First-principles data

[r²SCAN] NbMoN (I4₁md): bulk modulus = 283 GPa
[r²SCAN] BaPb₂ (R-3m): shear modulus μ = 19 GPa, modulus of elasticity in tension = 46 GPa
[r²SCAN] YTaPt₂Sn₂(110) (I-42d): surface energy per unit area = 1.78 J/m2
[PBEsol, with HSE06's band energies] HgBeSe₂ (I-42d), carriers: electrons: electron mobility μe along the most favorable axis, from full electron–phonon matrix elements = 470 cm²/(V s), ab-plane electron mobility μe for tetragonal, trigonal or hexagonal symmetry = 470 cm²/(V s), mobility of electrons along the unique axis c of a uniaxial crystal = 320 cm²/(V s), weighted electron mobility μ(m*_DOS/me)^(3/2) = 27 cm²/(V s), electron momentum scattering time = 41 fs, magnitude of the Seebeck coefficient at an electron concentration of 10¹⁸ cm⁻³ in that model = 250 uV/K
[r²SCAN] KTl₂Pt₂Ir₃Te₁₀ (C2/m): bulk modulus = 34 GPa
[r²SCAN] Ba₃Al₇Si₁₆(211) (P-43n): surface energy per unit area = 0.88 J/m2
[HSE06] yttrium niobate (YNbO₄) (I4₁/amd): net magnetic moment μ = 0.00 μB/atom
[HSE06] CuAsSe₂ (Pnma): calculated electronic band gap = 0.92 eV
[r²SCAN+rVV10] niobium disulfide (NbS₂) (C2/m): mass per unit volume = 4.45 g/cm^3, decomposition energy (negative if stable) = 42 meV per atom, E_coh = 5.47 eV per atom, DOS(EF) = 0.47 per eV per atom; vs experiment: NbS2 (phase not stated): density 4.4 g/cm³, cohesive energy 5.68 eV per atom
[the Bethe-Salpeter equation (on r²SCAN's bands)] CaO2 (C2/c), gap: G0W0: BSE-calculated electron–hole binding energy of the lowest-lying spin-singlet exciton = 2.540 eV, energy of the first bright exciton relative to the lowest singlet exciton = 1618 meV, energy of the first non-dark singlet exciton relative to the lowest singlet = 0.000 meV, total oscillator strength per unit volume of the lowest-energy bright exciton = 1.29 per nm³, lowest bright exciton oscillator strength for optimally polarised light = 3.9 per nm³, singlet–triplet exchange splitting of the lowest exciton = 1146.5 meV
[r²SCAN+U] NbVO₅ (Pnma): heat of formation = -2.66 eV per atom
[r²SCAN] hafnium monosulfide (HfS) (I4₁md): net magnetic moment μ = 0.00 μB/atom
[r²SCAN, for the best-conducting or the mean polarisation] Ba₁₃O₁₂ (Immm): photon energy at which the interband ε2 reaches 1 for the best-conducting or the mean polarization = 1.30 eV, first plasmon energy Ep (best-conducting or mean polarisation) = 1.15 eV
[TASK] β-silicon nitride: calculated TASK lowest direct band gap minus fundamental band gap = 0.23 eV
[PBEsol] Ca₄TlPb₃ (Im-3m), wavelength: 800, thickness: 10: minimum plasma energy over polarizations = 6.18 eV, middle principal plasma frequency normalised by the highest = 1, R at 800 nm = 83 %, negative of the ratio of the real to the imaginary part of the permittivity at 800 nm = 2.15, lightness L* = 79, CIE a* = 10
[rev-vdW-DF2] Ca₂LaBiTe₂ (P-3m1): heat of formation = -1.45 eV per atom
[AMSET without the carriers' screening of phonons (r²SCAN's bands fitted to HSE06's, with spin-orbit coupling)] NaCu₂AsSe₄ (I-42m), temperature: 600, bands: hse06, carriers: holes, doping: 19: AMSET thermopower at 600 K for 10¹⁹ cm⁻³ hole doping = 458 uV/K, AMSET-calculated p-type power factor maximized over carrier concentration at 600 K = 18.0 μW/(cm K²), maximum p-type power factor along the best axis at 600 K from AMSET = 18.3 μW/(cm K²), p-type power factor anisotropy at 600 K (AMSET, best-axis peak over worst-axis value at the same doping) = 1.0, ZT_max (p-type, T = 600 K, κph assumed) = 0.76
[r²SCAN] NaNiAl4As2 (R-3m): bulk modulus = 62 GPa
[r²SCAN] ScGa₂RhO₆ (Cm): mass per unit volume = 5.60 g/cm^3, decomposition energy (negative if stable) = 28 meV per atom, E_coh = 5.43 eV per atom
[Boltzmann equation in PET-MAD, on a structure that the potential relaxed and DFT didn't] Al4SnSb2Se (I-42m), temperature: 300: direction-averaged lattice thermal conductivity at room temperature from the phonon BTE with a machine-learning interatomic potential = 21.42 W m-1 K-1, maximum directional lattice thermal conductivity κ_lat at room temperature (BTE with MLIP force constants) = 22.09 W m-1 K-1, LTC in the most thermally resistive direction at room temperature from the phonon Boltzmann equation with MLIP force constants = 20.09 W m-1 K-1, lattice thermal conductivity anisotropy ratio κ_max/κ_min at room temperature (BTE, machine-learned potential) = 1.10, MLIP-BTE average κ_lat at room temperature with no isotope scattering = 22.16 W m-1 K-1, average fractional linewidth Γ/ω at room temperature from the phonon BTE with an ML potential = 0.41 %
[r²SCAN+rVV10, from the Fermi surface] SnBi (Fm-3m): average unscreened plasma frequency = 9.32 eV
[HSE06] CuHgZnGaTe₄ (I-4): calculated smallest valence-to-conduction band separation at the same k-point = 1.16 eV, mass per unit volume = 6.35 g/cm^3, decomposition energy (negative if stable) = 9 meV per atom
[r²SCAN] Hf₂Ta₆MoSn₃(110) (Cccm): work function Φ = 4.14 eV
[r²SCAN] lanthanum disilicide (LaSi₂) (P4₂/mmc): cell volume per atom = 21.8 Å3/atom